Simulation summary

compound & space group & case & method & remark & result \\
\hline
the reaction Ni(iPr-amd)* → Ni* + iPr-amd* on Ni/Si-terminated NiSi(010) (axes b < a < c) & - & iPr-amd: N,N'-diisopropylacetamidinate & harmonic transition-state theory on rev-vdW-DF2 & this method missed its lab check on barriers & log10(k$_{f}$/s⁻¹) at 200 °C 2.6; log10(k$_{f}$/s⁻¹) at 300 °C 4.4; log10(k$_{f}$/s⁻¹) at 400 °C 5.6; log10 of the reverse rate constant in s⁻¹ at 300 °C, per site at unit coverages 4.0 \\
bare Ir(111) & - & band of the antisymmetric deformation of CH3 bonded to N (mixed with the umbrella of CH3 bonded to N; the higher in wavenumber of 2 such; 16 modes per cell) at the reacting site after the step Ti(NMe2)4 → Ti(NMe2)3* + NMe2*, 1.0 nm² cell & rev-vdW-DF2 & not checked against measurements; the product may have lower forms & per-cell infrared absorption intensity for light polarized normal to the surface 11 km/mol \\
CH$_{3}$C(CH$_{2}$)(CH$_{3}$)NH$_{2}$(ads) → CH$_{3}$C(CH)(CH$_{3}$)NH$_{2}$(ads) + H(ads) on the Co(0001) surface & - & - & harmonic transition-state theory on optB88-vdW//rev-vdW-DF2 & the same calculation in rev-vdW-DF2 missed its lab check on barriers & log10(k$_{f}$/s⁻¹) at 200 °C 9.4; log10(k$_{f}$/s⁻¹) at 300 °C 10.1; log10(k$_{f}$/s⁻¹) at 400 °C 10.6; log10 of the reverse rate constant in s⁻¹ at 300 °C, per site at unit coverages 7.4 \\
hafnium & P6$_{3}$/mmc & bismuth diffusion by exchange with a vacancy, on Hf's site, paired with a vacancy of Hf & PBEsol on r²SCAN geometries & not checked against measurements & migration barrier within the (001) plane 0.86 eV; upper bound on the migration barrier for three-dimensional diffusion 1.03 eV; highest saddle-point energy for solute jumps, relative to the most stable solute–vacancy pair 0.86 eV; solute–vacancy binding energy (positive = attractive) 0.32 eV \\
gas-phase dissociative ionization e⁻ + NbF5(NHMe2) → NbF4(NHMe2) + F⁺ + 2 e⁻ & - & - & r²SCAN-D4//ωB97X-D3(BJ) & not checked against measurements & thermodynamic threshold energy at 0 K 23.23 eV \\
Al$_{2}$Lu & Fd$\bar{3}$m & carbon–vacancy defect pair (C$_{\mathrm{i}}$–V$_{\mathrm{Lu}}$) & RPBE & not checked against measurements; a host atom left its site as it relaxed & formation energy relative to the most stable C site in the extreme Al-rich limit, where a native defect has zero formation energy 0.41 eV; formation energy relative to the most stable C site in the extreme Lu-rich limit, where a native defect has zero formation energy 2.39 eV; ΔE$_{f}$ relative to the most stable C site (midpoint chemical potentials) 1.40 eV \\
amorphous indium-zinc oxide (2:1 In:Zn) & - & O atom (bonded to 3 In; 3.18 Å from the defect) at interstitial H (charge +1; as a hydroxyl; nearest metals Zn at 2.3 Å, In at 2.6 Å, In at 2.7 Å, In at 2.7 Å and In at 2.8 Å) & HSE06 on r²SCAN geometries & such values missed their lab check; a learned potential made the glass; the structure isn't a minimum in HSE06 & ¹⁷O quadrupolar coupling constant C_Q 3.71 MHz \\
an O vacancy near the interface of GeO2 on Ge(001) & - & 1.9 Å into the amorphous GeO2 from interface 1, total charge 0, reaction: Ge-Ge + H2O → Ge-OH + H-Ge & r²SCAN + transition-state theory with a kT/h prefactor & one path at one site in one model; may include a change elsewhere in the stack; the products have a lower arrangement; not checked against measurements & zero-point-corrected log10 of the reverse reaction rate in s⁻¹ at 125 °C -0.1; zero-point-corrected log10 of the reverse reaction rate in s⁻¹ at 400 °C 5.4 \\
saddle point for Si migration into the Al-terminated (110) surface of Al$_{3}$Ti & - & 1.4 Si atoms/nm², between its most stable site on the surface and that up to 2.15 Å deep & rev-vdW-DF2 & the saddle leads to a state with a displaced host atom & maximum displacement of the host atoms 1.11 angstrom; elastic strain energy stored in the host lattice 2.68 eV \\
amorphous SiO$_{2}$ slab bearing 4.1 OH per square nanometer of surface & - & band of the rock of CH3 bonded to Si (mixed with the torsion of OH bonded to Si; the 2nd highest in wavenumber of 3 such; one mode per cell) at the reacting site after the step O-H* + SiMe3(OMe) → O-SiMe2(OMe)* + CH4, 1.5 nm² cell & rev-vdW-DF2 & such values missed their lab check in r2SCAN+rVV10; one small patch, and a learned potential made the glass; the product may have lower forms & harmonic frequency 736 1/cm \\
β-Si$_{3}$N$_{4}$(0001) with a density of 6.0 nm⁻² F and 6.0 nm⁻² NH & - & recoil ejection of NH from the surface, kick 25° from the outward normal at a random open azimuth to the group NH as a whole, which has 2 N-Si bonds to the surface and whose N lies 1.32 Å below the highest atom, 1.50 nm² cell at 0 K & RPBE on r²SCAN geometries & not checked against measurements & E$_{removal}$ (neutral NH to infinite separation, unrelaxed) 6.87 eV \\
amorphous gallium-zinc oxide (1:1 Ga:Zn) & - & O atom (bonded to 2 Ga and 1 Zn at 1.82 to 1.94 Å), defect-free, quenched sample 8 & r²SCAN with semicore states & such values missed their lab check; a learned potential made the glass & ¹⁷O quadrupolar coupling constant C_Q 5.54 MHz \\
tantalum metal & Im$\bar{3}$m & hafnium diffusion by exchange with a vacancy, on Ta's site, paired with a vacancy of Ta & r2SCAN & - & Bader charge on Hf in the most stable configuration 0.89 e; m_Hf, lowest-energy state 0 Bohr magnetons; ΔV$_{rel}$ (ground state) -4.3 Å3; closest Hf-Ta contact in the lowest-energy structure 2.87 angstrom \\
wet-etch step in which aqueous F⁻ together with NH$_{4}$⁺ breaks the Si-O bond of Si(OH)F$_{2}$-OSi(OH)$_{3}$ (cluster model for SiO$_{2}$) & - & 3 further explicit waters, etchant at 1 mol/L, its parts already together, associative path & ωB97M-V/SMD//B3LYP-D4 & this method missed its lab check & gas-phase electronic component of the free-energy barrier at 25 °C 114.9 kJ/mol; contribution of implicit solvation to the free energy of activation at 25 °C -50.4 kJ/mol; ZPE contribution to ΔG‡ at 25 °C -7.4 kJ/mol; thermal enthalpy contribution to ΔG‡ at 25 °C -7.5 kJ/mol; −TΔS‡ at 25 °C 17.5 kJ/mol \\
Cl elimination from Mo((CH$_{3}$)$_{3}$CN)2Cl$_{2}$* to Mo((CH$_{3}$)$_{3}$CN)2Cl* + Cl* on the Zn-covered (14.3 per nm²) (110) face of molybdenum & - & 1.75 nm² cell & optB88-vdW//rev-vdW-DF2 & the same calculation in rev-vdW-DF2 missed its lab check on clean surfaces' barriers & E$_{a}$,app (from the gas-phase reactant) -1.59 eV \\
decomposition of adsorbed CH$_{3}$C(C)CH to adsorbed CH$_{3}$CCH and adsorbed atomic carbon on Al/Co-terminated CoAl(110) & - & - & rev-vdW-DF2 & not checked against measurements & ΔE of reaction with adsorbates at infinite separation -0.69 eV \\
Ti$_{3}$AlC–monoclinic HfO$_{2}$–Ti$_{3}$AlC junction with all three layers (001)-oriented & - & C atom (bonded to 5 Ti at 2.02 to 2.12 Å and 1 La at 2.60 Å; bonded to the added La; 2.1 Å into the electrode from the electrode's outer plane) at La on Ti's site (0.5 Å outside the electrode's outer plane) in a stack & r²SCAN ΔSCF & atoms' shifts narrowly missed their lab check; one small model of the interface; atoms move off their sites; the stack's own moments are left out & C 1s BE (vs. E$_{F}$, calibrated to one measured line) 281.79 eV; C 1s BE shift vs. the mean BE inside the defect-free electrode -0.19 eV \\
aluminum nitride & - & beryllium–lithium defect pair (Be$_{\mathrm{Al}}$–Li$_{\mathrm{Al}}$), charge -1, spin 1, about C1 symmetry, nucleus: Al with 4 N at 1.88 to 1.89 Å, 1.89 Å from the atom with the most spin & DD-PBE0 on HSE06 geometries & - & ²⁷Al quadrupolar coupling constant -2.67 MHz; integrated spin magnetization in the atom's Voronoi volume 0.001 electrons \\
W(NtBu)2(NMe2)2 adsorbed on bare rutile TiO2(110) & - & coverage 0.65 per nm², intact & r²SCAN+rVV10 & partly dissociated, with a bond stretched by over 18%; at best metastable, as a reacted form is lower in r2SCAN+rVV10 & deformation energy of the substrate 1.76 eV; energy cost of distorting the adsorbate from its free geometry to its adsorbed geometry 2.76 eV; interaction energy of the deformed adsorbate and surface -6.42 eV; non-local dispersion part of the adsorption energy -1.13 eV \\
Nb atom at an interstitial site inside a suspended 2H-WSe$_{2}$ monolayer & - & - & HSE06 & - & most positive stable charge state 1 e; most negative stable charge state -1 e \\
F-covered Pd(111) at a coverage of 7.6 F atoms/nm², starting from the clean surface & - & 0.79 nm² cell & r²SCAN+rVV10 & a rebuilt layer, which a real surface needn't reach; its electronic state is in doubt; r2SCAN+rVV10's magnetism here may be an artefact; this method missed its lab check on level shifts & E$_{vac}$ − E$_{F}$ 6.64 eV; work-function difference, modified minus unmodified surface 1.38 eV \\
amorphous In-Ga-Zn oxide (In:Ga:Zn = 1:1:4) & - & O atom (bonded to 1 Ga and 3 Zn; 3.98 Å from the defect) at interstitial H (charge +1; as a hydroxyl; nearest metals Zn at 2.4 Å, Ga at 2.4 Å, Zn at 2.6 Å, In at 2.7 Å and Ga at 3.3 Å) & r2SCAN & not checked against measurements; a learned potential made the glass; includes a lasting rearrangement of the glass; without the cell's charged background, about 0.2 eV higher per unit of positive charge; with the core hole its sign may differ & initial-state O 1s core-level shift (CLS) from the mean O binding energy in the defect-free film 0.62 eV; defect-induced initial-state shift in the O 1s binding energy of the same atom 0.30 eV \\
monoclinic hafnium dioxide & - & scandium–vacancy defect pair (Sc$_{\mathrm{Hf}}$–V$_{\mathrm{O}}$), charge 0, spin 1/2, on the O site with 3 Hf at a mean 2.08 Å, about C1 symmetry & PBEsol on HSE06 geometries & - & summed spin population Σρ(Hf) 0.51 electrons; summed spin population Σρ(O) 0.33 electrons; summed spin population Σρ(Sc) 0.16 electrons \\
gaseous WO2(NMe2) & - & name: (dimethylamido)dioxotungsten & G0W0@ωB97X-D3(BJ)//ωB97X-D3(BJ) & not checked against measurements & vertical ionization energy from occupied level 7 (counted from the HOMO, degenerate levels as one) 13.0 eV; vertical ionization energy from occupied level 8 (counted from the HOMO, degenerate levels as one) 13.2 eV; vertical ionization energy from occupied level 9 (counted from the HOMO, degenerate levels as one) 14.0 eV; vertical ionization energy from occupied level 10 (counted from the HOMO, degenerate levels as one) 14.3 eV; vertical ionization energy from occupied level 11 (counted from the HOMO, degenerate levels as one) 15.0 eV; vertical ionization energy from occupied level 12 (counted from the HOMO, degenerate levels as one) 16.4 eV \\